{"formula": "Ti3GeN", "sg": "Cmcm", "case": "(150) surface", "xc": "r2SCAN+rVV10", "specific surface energy [J m-2]": 2.36}
{"formula": "ThP2N4", "sg": "#5", "xc": "r²SCAN", "heat of formation [eV/atom]": -0.95}
{"formula": "GdPt2Sn", "sg": "P63/mmc", "xc": "r²SCAN", "density ρ [g/cm³]": 13.50, "energy relative to the most stable decomposition products [meV per atom]": -25, "cohesive energy E_c [eV/atom]": 5.69, "electronic DOS g(E_F) [per eV per atom]": 0.45}
{"formula": "rhombohedral GeTe", "xc": "HSEsol", "heat of formation [eV/atom]": -0.06, "measured": "formation enthalpy -32.64 kJ/mol (298 K)"}
{"formula": "ZrNbTe4", "sg": "C2/m", "xc": "r2SCAN+rVV10", "calculated VBM–CBM gap [eV]": 0.00}
{"formula": "SC16 GaAs (100) surface", "xc": "r2SCAN+rVV10", "valence band maximum below the vacuum level [eV]": 4.96, "measured": "GaAs (F-43m): ionisation energy 5.34 eV (single crystal, (100) face, c(4x4) reconstruction)"}
{"formula": "VAlB (010) surface", "sg": "#63", "xc": "PET-MAD", "MLIP molecular adsorption energy of H2O (MLIP-relaxed structures) [eV]": -0.60}
{"formula": "Ni7Pt", "sg": "Fm-3m", "xc": "r²SCAN", "mean atomic volume [Å³ per atom]": 11.3}
{"formula": "Gd7Sc8OsO16", "sg": "#160", "xc": "r²SCAN", "shear modulus [GPa]": 52, "Young modulus [GPa]": 137}
{"formula": "Sr3In2O6", "sg": "#139", "xc": "HSE06", "calculated direct band gap [eV]": 3.15}
{"formula": "Co3Be5 (131) surface", "sg": "#65", "case": "no spin", "xc": "r²SCAN", "work function [eV]": 4.63}
{"formula": "BaCu2O2", "sg": "#141", "xc": "HSE06", "calculated direct band gap [eV]": 2.61}